Computed values

Task: estimate the LDA result for Bi at the Si position (Bi_Si) in magnesium metasilicate post-perovskite (space group Cmcm, #63) (dopant: Bi, 25%).
Answer: net μ_spin per cell 1 μ_B and maximum site-projected spin moment 0.367 μ_B

Q: What does PET-OMat-S (machine-learned potential) give for Cu8PdNi3Si4 (space group Immm, #71)?
A: The formation energy from the elements is -0.18 eV per atom.